DFT results

## orthorhombic Sc₃MgSi [Cmcm, no. 63]
r²SCAN results
V/N: 22.0 A^3/atom